Calculated properties

* ScFePd4Ga2 (P4/mmm): r2SCAN + spin-orbit coupling MCA constant -0.26 MJ/m³, magnetic anisotropy energy (MAE) -0.20 meV per magnetic atom
* FeMn2 (Cmcm): r2SCAN + spin-orbit coupling MCA constant 0.27 MJ/m³, magnetic anisotropy energy (MAE) 0.022 meV per magnetic atom
* Mo2WO6 (P42/mnm): r2SCAN + spin-orbit coupling MCA constant 0.28 MJ/m³, magnetic anisotropy energy (MAE) 0.094 meV per magnetic atom
* FeMnLa3S7 (P63): r2SCAN + spin-orbit coupling MCA constant -0.032 MJ/m³, magnetic anisotropy energy (MAE) -0.027 meV per magnetic atom
* Ni3Co3V2 (Pmmm): r2SCAN + spin-orbit coupling MCA constant 0.098 MJ/m³, magnetic anisotropy energy (MAE) 0.011 meV per magnetic atom
* AlNi6Cr (P4/mmm): r2SCAN + spin-orbit coupling MCA constant -0.084 MJ/m³, magnetic anisotropy energy (MAE) -0.046 meV per magnetic atom
* Fe6CoGe (P4/mmm): r2SCAN + spin-orbit coupling MCA constant 0.47 MJ/m³, magnetic anisotropy energy (MAE) 0.040 meV per magnetic atom, magnetocrystalline anisotropy field μ₀H_A 0.54 T, magnetic hardness parameter κ 0.35, theoretical maximum energy product 708 kJ/m³
* TiNiAgS3 (P21/m): r2SCAN + spin-orbit coupling MCA constant 0.25 MJ/m³, magnetic anisotropy energy (MAE) 0.17 meV per magnetic atom
* LaScMnGe2 (I-4m2): r2SCAN + spin-orbit coupling MCA constant 0.036 MJ/m³, magnetic anisotropy energy (MAE) 0.024 meV per magnetic atom
* Fe2Y3 (P4/mbm): r2SCAN + spin-orbit coupling MCA constant 0.48 MJ/m³, magnetic anisotropy energy (MAE) 0.18 meV per magnetic atom, magnetocrystalline anisotropy field μ₀H_A 4.0 T, magnetic hardness parameter κ 2.55, theoretical maximum energy product 18 kJ/m³
* CoPt5 (C2/m): r2SCAN + spin-orbit coupling MCA constant 1.13 MJ/m³, magnetic anisotropy energy (MAE) 0.63 meV per magnetic atom, magnetocrystalline anisotropy field μ₀H_A 5.6 T, magnetic hardness parameter κ 2.36, theoretical maximum energy product 51 kJ/m³
* Al2Cu4MnMg (P4/mmm): r2SCAN + spin-orbit coupling MCA constant -0.033 MJ/m³, magnetic anisotropy energy (MAE) -0.022 meV per magnetic atom
* CrBeKS3 (Cmcm): r2SCAN + spin-orbit coupling MCA constant 0.038 MJ/m³, magnetic anisotropy energy (MAE) 0.028 meV per magnetic atom
* NiMnLaGe2 (I-4m2): r2SCAN + spin-orbit coupling MCA constant -0.32 MJ/m³, magnetic anisotropy energy (MAE) -0.19 meV per magnetic atom
* MoV2Te6 (C2/m): r2SCAN + spin-orbit coupling MCA constant 0.73 MJ/m³, magnetic anisotropy energy (MAE) 0.53 meV per magnetic atom
* Cu2Pt9Ni (P4/mmm): r2SCAN + spin-orbit coupling MCA constant 0.37 MJ/m³, magnetic anisotropy energy (MAE) 0.40 meV per magnetic atom